| Formula | Case | Method | Remark | Result |
|---|---|---|---|---|
| an O vacancy near the interface of orthorhombic HfO2(100) on amorphous SiO2 | 4.4 Å into the amorphous SiO2 from interface 1, at a site bonded to 2 Si | DFT (r2SCAN) | one site in one model; a metastable level in HSE06; not converged with the cell's size; the same calculation in HSE06 missed its lab check | Fermi energy, from the orthorhombic HfO2 VBM, at which charge states +2 and +1 are equally stable 3.42 eV |
| interstitial H near the interface of orthorhombic HfO2(100) on amorphous Al2O3 | 3.6 Å into the amorphous Al2O3 from interface 1, bonded to 1 O at charge +1, bonded to 2 Al at charge -1 | TASK | one site in one model; a metastable level in HSE06; the same calculation in HSE06 missed its lab check | Fermi energy, from the orthorhombic HfO2 VBM, at which charge states 0 and -1 are equally stable 1.56 eV |